Computed values

| Compound | Space group | System | Functional | Remark | Result |
|---|---|---|---|---|---|
| zinc-blende InP | F$\bar{4}$3m, No. 216 | N$_{P}$-V$_{P}$ associate, ground-state configuration in each charge state | DD-r²SCAN | - | relaxation volume (charge +3, Fermi level at the valence band top) 2.7 Å³; relaxation volume (charge +3, Fermi level at the conduction band bottom) 44.8 Å³; slope of the formation energy with tensile biaxial strain in the (001) plane (charge +3, Fermi level at the valence band top, minimum over orientations) -49 meV/%; slope of the formation energy with tensile biaxial strain in the (001) plane (charge +3, Fermi level at the valence band top, maximum over orientations) 8 meV/%; slope of the formation energy with tensile strain under uniaxial stress along [110] (charge +3, Fermi level at the valence band top, minimum over orientations) -44 meV/%; slope of the formation energy with tensile strain under uniaxial stress along [110] (charge +3, Fermi level at the valence band top, maximum over orientations) 4 meV/% |
| P_1 on Ru(10$\bar{1}$0) | - | - | transition-state theory on r²SCAN+rVV10 with PBEsol's prefactor | this method missed its lab check on barriers; the program warned about an electronic state; the slab's magnetism may be an artefact | rate per path of hopping in the second easiest direction (25 °C) 4.1e-09 s⁻¹; rate per path of hopping in the second easiest direction (100 °C) 7.1e-05 s⁻¹; rate per path of hopping in the second easiest direction (250 °C) 4.7 s⁻¹; rate per path of hopping in the second easiest direction (400 °C) 2200 s⁻¹ |